Compound	Symmetry	Case	Theory	Remark	Formation enthalpy [eV]
W3Mo2N5	P-6m2	neutral Mo vacancy, 40-atom cell, from the pure elements	PBEsol	-	-0.38
WSSe	-	neutral Se-on-S antisite (Se_S) in a sheet, -1% in-plane biaxial strain, 36-atom supercell, referenced to the pure elements	PBE	-	0.38
FeSi-type RuSi	P213	neutral Ru vacancy, 32-atom cell, Si-rich	SevenNet-l3i5 (machine-learned potential)	-	0.11
ordered InAs0.5Sb0.5	R-3m, rhombohedral	neutral As-on-Sb antisite (As_Sb), relative to the pure elements, supercell of 28 atoms	PBE	-	-0.01
PbCdSeTe	R3m, rhombohedral	neutral Pb vacancy defect (Vac_Pb), 28-atom supercell, +3% in-plane biaxial strain, (0001)-oriented in the ordered crystal's frame, pure-element reservoirs	PET-OMat-S (machine-learned potential)	-	1.56
TlAlSSe	R3m	neutral Al-on-Se antisite, 28-atom cell, from the pure elements	PET-OMat-S (machine-learned potential)	-	3.06
SnGe7Si2	Cm	neutral Ge-on-Sn antisite, 40-atom cell, from the pure elements	PET-MAD-S 1.6 (machine-learned potential)	-	-0.34
Lu2FeAl3	R-3m	neutral Lu vacancy, 24-atom cell, from the pure elements	PBE	-	2.21
ScGe2SbTe5	P3m1, trigonal	neutral Sb vacancy defect (Vac_Sb), relative to the pure elements, supercell of 36 atoms	PET-MAD-S 1.6 (machine-learned potential)	doubtful: it includes the strain energy of another functional's geometry	0.66
GaAlNP	Pmm2, orthorhombic	neutral Al vacancy defect (Vac_Al), relative to the pure elements, supercell of 32 atoms	PBE	-	3.75
LiTi2S4	Fd-3m	neutral S-on-Li antisite, 28-atom cell, from the pure elements	PBEsol	-	3.42
shandite-type Ni3In2S2	-	neutral Ni-on-In antisite (Ni_In) (6-fold site), relative to the pure elements, supercell of 28 atoms	SevenNet-0 (machine-learned potential)	-	2.01
ordered GaTe0.5Se0.5	P-6m2, hexagonal	neutral interstitial H (H_i), relative to the pure elements, supercell of 32 atoms	PET-OMat-S+D3(BJ) (machine-learned potential)	-	1.13
Be2YNbSi2	P-3m1, trigonal	neutral Y vacancy defect (Vac_Y), relative to the pure elements, supercell of 24 atoms	RPBE	doubtful: it includes the strain energy of another functional's geometry	4.58
Ge5Si	R3, rhombohedral	neutral Si-on-Ge antisite (Si_Ge) (site 5 of 6), 24-atom cell, Ge-rich growth conditions	MACE-MPA-0 (machine-learned potential)	-	0.05
ordered InP0.5Sb0.5	P3m1, trigonal	neutral Sb-on-P antisite (Sb_P), relative to the pure elements, supercell of 36 atoms	PET-OMat-S+D3(BJ) (machine-learned potential)	-	0.11
Ni2CuAl3	P4mm	neutral Ni-on-Cu antisite, 24-atom cell, from the pure elements	MACE-MPA-0 (machine-learned potential)	-	-0.51
Mg2SnSiN4	I-4	neutral Si-on-Mg antisite (site 1 of 2), 32-atom cell, from the pure elements	PBEsol	-	3.89
Be4TiV	F-43m, cubic	neutral Ti vacancy defect (Va_Ti), relative to the pure elements, supercell of 24 atoms	revPBE	doubtful: it includes the strain energy of another functional's geometry	3.18
ordered In0.5Ga0.5As	P1, triclinic	neutral In-on-Ga antisite (In_Ga) (site 1 of 3), relative to the pure elements, supercell of 24 atoms	MACE-MPA-0+D3(BJ) (machine-learned potential)	-	0.19
Sr4Bi3	I-43d, cubic	neutral Bi vacancy defect (Vac_Bi), 28-atom cell, Bi-rich growth conditions	LDA	-	0.87
Sn2GeS2Se4	-	neutral Ge-on-Sn antisite (Ge_Sn) (next to 3 S and 3 Se) in a sheet, relative to the pure elements, supercell of 27 atoms	PBEsol	doubtful	0.62
MgZnO2	Cm	neutral Mg vacancy, under -2% of biaxial strain in the (10-10) plane, 32-atom cell, from the pure elements	SevenNet-0 (machine-learned potential)	-	7.82
L12 Ag3In	-	neutral Ag vacancy defect (Vac_Ag), 32-atom cell, Ag-rich growth conditions	r²SCAN	-	0.54